[DFT (r2SCAN)] Cr4ZnCuSe8 [F-43m], at T = 300 K: third-order anharmonic force in classically sampled thermal configurations as a percent of the harmonic force = 18, percentage contribution of four-phonon processes to the scattering of heat-carrying phonons = 6, percentage contribution of tunneling to thermal conductivity = 2
[HSE06+SOC] Bi2MgSr2 [Cmc21]: S_undoped(300 K) = -539 μV/K, S_undoped(600 K) = -247 μV/K, S_undoped(900 K) = -155 μV/K
[DFT (r2SCAN)] Mg2Ca2As2O [I4/mmm]: rms vibrational amplitude of calcium along a single axis at T = 298 K = 0.087 angstrom, rms vibrational amplitude of magnesium along a single axis at T = 298 K = 0.091 angstrom, rms vibrational amplitude of arsenic along a single axis at T = 298 K = 0.078 angstrom, rms vibrational amplitude of oxygen along a single axis at T = 298 K = 0.080 angstrom
[DFT (r2SCAN)] CoCaN3 [C2/m]: cell volume per atom = 15 Å³ per atom
[HSE06+SOC] sulvanite Cu3NbTe4 [P-43m], holes: maximum S²σ/τ at 300 K = 5.3 ×10¹⁰ W/(m K² s), maximum S²σ/τ at 600 K = 17 ×10¹⁰ W/(m K² s), maximum S²σ/τ at 900 K = 31 ×10¹⁰ W/(m K² s)
[r2SCAN+rVV10 and r2SCAN] Al2GaBiS6 [C2/c]: wavenumber ν̃ of the most intense IR line = 507 1/cm, intensity of the strongest IR band = 1227 km/mol, ΣI_IR = 4584 km/mol, highest polar longitudinal optical phonon frequency = 555 1/cm
[DFT (r2SCAN)] ZnMg2O3 [Cc]: cv at 298 K = 0.689 kJ/(kg K)
[r2SCAN+rVV10] C6H4HgN4S2 [C2/c]: mean on-site force constant Φii of Hg = 82 N/m, mean on-site force constant Φii of C = 792 N/m, mean on-site force constant Φii of N = 602 N/m, mean on-site force constant Φii of H = 230 N/m, mean on-site force constant Φii of S = 222 N/m